According to r²SCAN+rVV10, Rb3La3PaS8 (R-3m) has a field gradient Vzz (Rb) of -4.70 ×10²¹ V/m², a field gradient's asymmetry (Rb) of 0.18, a quadrupole coupling size (Rb) of 15.2 MHz, a highest NQR line (Rb) of 7.63 MHz, a field gradient Vzz (La) of 8.13 ×10²¹ V/m² and a field gradient's asymmetry (La) of 0.21.